{"compound": "ordered Hf0.5Zr0.5N", "space_group": "P-6m2, hexagonal", "system": "+1% uniaxial deformation along [1-100], cell otherwise fixed", "method": "DFT-PBE", "mean distance to the nearest neighbour [Å]": 2.283, "shortest distance from N to its first shell of neighbours [Å]": 2.277, "longest distance from N to its first shell of neighbours [Å]": 2.314}
{"compound": "FeS", "system": "sheet", "method": "DFT-PBE", "mean distance to the nearest neighbour [Å]": 2.170, "height between the outermost atoms [Å]": 2.436, "lattice constant a [Å]": 3.591, "mean distance from the S site to its 4 nearest neighbours [Å]": 2.170}
{"compound": "paraelectric antimony sulfide iodide", "space_group": "Pnma, orthorhombic", "system": "+2.4% uniaxial deformation along [010], cell otherwise fixed", "method": "r²SCAN+D3(BJ)", "mean distance to the nearest neighbour [Å]": 2.685, "shortest distance from S to its first shell of neighbours [Å]": 2.469, "longest distance from S to its first shell of neighbours [Å]": 2.713}
{"compound": "PdSeS", "space_group": "P21/c, monoclinic", "system": "+2% uniaxial deformation along [001], cell otherwise fixed", "method": "rev-vdW-DF2", "mean distance to the nearest neighbour [Å]": 2.306, "shortest distance from S to its first shell of neighbours [Å]": 2.131, "longest distance from S to its first shell of neighbours [Å]": 2.398}
{"compound": "potassium tetrabromopalladate", "space_group": "P4/mmm, tetragonal", "system": "in the unit cell of K2PdCl4", "method": "DFT-PBEsol", "mean distance to the nearest neighbour [Å]": 2.644, "mean distance from the Br site to its first shell of neighbours [Å]": 2.419}
{"compound": "tungsten dibromide dioxide", "space_group": "Pmma, orthorhombic", "system": "+1% uniaxial deformation along [100], cell otherwise fixed", "method": "rev-vdW-DF2", "mean distance to the nearest neighbour [Å]": 2.090, "shortest distance from O to its first shell of neighbours [Å]": 1.790, "longest distance from O to its first shell of neighbours [Å]": 1.914}
{"compound": "SnSi5", "space_group": "P-6m2", "system": "on the lattice of GeSi5", "method": "DFT-r2SCAN", "mean distance to the nearest neighbour [Å]": 2.331, "mean distance from the Sn site to its 4 nearest neighbours [Å]": 2.468}
{"compound": "HfMoN2", "space_group": "P-6m2", "system": "+1.6% biaxial strain in the (10-10) plane, other dimensions held", "method": "DFT-PBEsol", "mean distance to the nearest neighbour [Å]": 2.202, "shortest distance from Mo to its first shell of neighbours [Å]": 2.164, "longest distance from Mo to its first shell of neighbours [Å]": 2.177}
{"compound": "Al4PAs2Sb", "space_group": "Cm, monoclinic", "system": "in the unit cell of Ga4PAs2Sb", "method": "DFT-PBE", "mean distance to the nearest neighbour [Å]": 2.462, "mean distance from the Al site to its 4 nearest neighbours [Å]": 2.517}
{"compound": "Nb3WO8", "space_group": "Cmmm, orthorhombic", "system": "+2% (010) biaxial strain, out-of-plane dimension fixed", "method": "DFT-r2SCAN", "mean distance to the nearest neighbour [Å]": 2.025, "shortest distance from Nb to its first shell of neighbours [Å]": 2.041, "longest distance from Nb to its first shell of neighbours [Å]": 2.154}
{"compound": "Nb2W2Se5Te3", "space_group": "P3m1", "system": "+1% biaxial strain in the (0001) plane, other dimensions held", "method": "rev-vdW-DF2", "mean distance to the nearest neighbour [Å]": 2.634, "shortest distance from W to its first shell of neighbours [Å]": 2.571, "longest distance from W to its first shell of neighbours [Å]": 2.744}
{"compound": "ordered W0.5Mo0.5O3", "space_group": "Imma, orthorhombic", "system": "+3.6% uniaxial deformation along [001], cell otherwise fixed", "method": "DFT (LDA)", "mean distance to the nearest neighbour [Å]": 1.810, "shortest distance from W to its first shell of neighbours [Å]": 1.741, "longest distance from W to its first shell of neighbours [Å]": 1.895}
{"compound": "indium(III) antimonide", "method": "DFT-PBEsol", "mean distance to the nearest neighbour [Å]": 2.824, "lattice constant a [Å]": 6.522, "mean distance from the In site to its 4 nearest neighbours [Å]": 2.824, "lab value": "a = 6.48 Å (cubic)"}
{"compound": "ordered PtGe0.375Si0.625", "space_group": "Cm, monoclinic", "system": "in the unit cell of Ni8Ge3Si5", "method": "DFT-PBEsol", "mean distance to the nearest neighbour [Å]": 2.331, "mean distance from the Pt site to its 10 nearest neighbours [Å]": 2.501}
{"compound": "PtPdTe4", "space_group": "P2/m, monoclinic", "system": "+2% (001) biaxial strain, out-of-plane dimension fixed", "method": "DFT-PBEsol", "mean distance to the nearest neighbour [Å]": 2.700, "shortest distance from Pt to its first shell of neighbours [Å]": 2.685, "longest distance from Pt to its first shell of neighbours [Å]": 2.716}
{"compound": "GaAlNAs", "space_group": "P3m1", "system": "+4.5% uniaxial strain along [1-100], other dimensions held", "method": "DFT-PBEsol", "mean distance to the nearest neighbour [Å]": 2.067, "shortest distance from As to its first shell of neighbours [Å]": 2.372, "longest distance from As to its first shell of neighbours [Å]": 2.462}
{"compound": "Ni2Si", "space_group": "I4/mmm", "system": "on the lattice of Pt2Si", "method": "DFT-PBEsol", "mean distance to the nearest neighbour [Å]": 2.464, "mean distance from the Ni site to its 10 nearest neighbours [Å]": 2.691}
{"compound": "In2GaAl2Sb5", "space_group": "R3m, rhombohedral", "system": "+1% uniaxial deformation along [1-100], cell otherwise fixed", "method": "DFT-PBE", "mean distance to the nearest neighbour [Å]": 2.735, "shortest distance from Ga to its first shell of neighbours [Å]": 2.696, "longest distance from Ga to its first shell of neighbours [Å]": 2.758}
{"compound": "LiZr2NiIn", "space_group": "Cmmm, orthorhombic", "system": "+1% (001) biaxial strain, out-of-plane dimension fixed", "method": "DFT-PBE", "mean distance to the nearest neighbour [Å]": 2.648, "shortest distance from Zr to its first shell of neighbours [Å]": 2.551, "longest distance from Zr to its first shell of neighbours [Å]": 3.518}
{"compound": "ZrTiVN3", "space_group": "P3m1, trigonal", "system": "+1.6% uniaxial deformation along [1-100], cell otherwise fixed", "method": "DFT-r2SCAN", "mean distance to the nearest neighbour [Å]": 2.142, "shortest distance from N to its first shell of neighbours [Å]": 2.112, "longest distance from N to its first shell of neighbours [Å]": 2.269}
{"compound": "Cs2LiInCl4", "space_group": "P4mm, tetragonal", "system": "in the unit cell of Cs2LiAgCl4", "method": "DFT-PBEsol", "mean distance to the nearest neighbour [Å]": 2.675, "mean distance from the In site to its 5 nearest neighbours [Å]": 2.838}
{"compound": "antifluorite potassium hexabromoosmate(IV)", "system": "+2% uniaxial deformation along [001], cell otherwise fixed", "method": "DFT-PBEsol", "mean distance to the nearest neighbour [Å]": 2.729, "shortest distance from Br to its first shell of neighbours [Å]": 2.475, "longest distance from Br to its first shell of neighbours [Å]": 2.481}
{"compound": "Ta5NbN6", "space_group": "Cm, monoclinic", "system": "+3% uniaxial deformation along [100], cell otherwise fixed", "method": "DFT-PBEsol", "mean distance to the nearest neighbour [Å]": 2.091, "shortest distance from Nb to its first shell of neighbours [Å]": 2.178, "longest distance from Nb to its first shell of neighbours [Å]": 2.199}
{"compound": "cesium hexafluorogermanate", "space_group": "Fm-3m, cubic", "system": "in the unit cell of Cs2SiF6", "method": "DFT-r2SCAN", "mean distance to the nearest neighbour [Å]": 2.109, "mean distance from the Ge site to its 6 nearest neighbours [Å]": 1.806}
{"compound": "BaSr2Ti3O9", "space_group": "Cmmm", "system": "+2% biaxial strain in the (001) plane, other dimensions held", "method": "DFT-PBEsol", "mean distance to the nearest neighbour [Å]": 2.144, "shortest distance from Ba to its first shell of neighbours [Å]": 2.831, "longest distance from Ba to its first shell of neighbours [Å]": 2.880}
{"compound": "Pt2AlO4", "space_group": "Fd-3m, cubic", "system": "in the unit cell of Ni2AlO4", "method": "DFT-PBE", "mean distance to the nearest neighbour [Å]": 1.804, "mean distance from the Pt site to its 6 nearest neighbours [Å]": 2.088}
{"compound": "Nb2WCN2", "space_group": "P3m1", "system": "+1.6% uniaxial strain along [0001], other dimensions held", "method": "DFT-PBE", "mean distance to the nearest neighbour [Å]": 2.219, "shortest distance from Nb to its first shell of neighbours [Å]": 2.229, "longest distance from Nb to its first shell of neighbours [Å]": 2.299}
{"compound": "ordered MnSe0.25Te0.75", "space_group": "P4mm, tetragonal", "system": "in the unit cell of Fe4SeTe3", "method": "PBE+D3(BJ)", "mean distance to the nearest neighbour [Å]": 2.478, "mean distance from the Mn site to its 8 nearest neighbours [Å]": 2.517}
{"compound": "Cu2OSe", "space_group": "P-4m2, tetragonal", "system": "+4.5% shear, axes [100] and [001]", "method": "DFT-PBE", "mean distance to the nearest neighbour [Å]": 2.099, "shortest distance from Se to its first shell of neighbours [Å]": 2.398, "longest distance from Se to its first shell of neighbours [Å]": 2.419}
{"compound": "ordered Sn0.5Ge0.5", "space_group": "F-43m, cubic", "system": "+1.5% shear, axes [110] and [001]", "method": "DFT-PBE", "mean distance to the nearest neighbour [Å]": 2.681, "shortest distance from Ge to its first shell of neighbours [Å]": 2.681, "longest distance from Ge to its first shell of neighbours [Å]": 2.694}
{"compound": "MnFe2Ni3", "space_group": "P4/mmm", "system": "+1% biaxial strain in the (001) plane, other dimensions held", "method": "DFT-PBEsol", "mean distance to the nearest neighbour [Å]": 2.477, "shortest distance from Fe to its first shell of neighbours [Å]": 2.477, "longest distance from Fe to its first shell of neighbours [Å]": 2.519}
{"compound": "InFeO3", "space_group": "Pm-3m", "system": "on the lattice of LaFeO3", "method": "DFT-PBE", "mean distance to the nearest neighbour [Å]": 2.096, "mean distance from the In site to its 12 nearest neighbours [Å]": 2.738}